Calculated properties

crystal & space group & system & functional & remark & result \\
\hline
KLaSn$_2$O$_6$ & P4/mmm, no. 123 & - & PBEsol+U & - & cell volume per atom 13.4 Å^3/atom \\
ordered Sn$_{0.5}$Ge$_{1.5}$SiN$_4$ & Pm, no. 6 & - & MACE-MPA-0 (machine-learned potential) & without LO-TO splitting & ω$_{max}$(Γ) 907 cm^-1 \\
LiCuIn$_2$Te$_4$ & I$\bar{4}$, no. 82 & ε$_{biax}$ = +3% in the (001) plane & HSE06 & - & theoretical energy band gap 1.34 eV \\
YSc2InAs4 & I4/mmm & - & PBE & - & formation enthalpy -1.01 eV/atom \\
NbReS4 & P-6m2 & - & PBE & doubtful: it includes the strain energy of another functional's geometry & formation enthalpy -0.70 eV/atom \\
Cs2ThF6 & P-62m & - & r2SCAN & - & static ε$_r$ 8.3 \\
WMo$_2$VS$_8$ & Pmm2, no. 25 & ε$_{biax}$ = +4.5% in the (001) plane & GFN1-xTB (tight binding) & - & theoretical energy band gap 0.00 eV \\
ZnSnO$_2$ & P4mm, no. 99 & under 6 GPa & rev-vdW-DF2 & - & cell volume per atom 14.5 Å^3/atom \\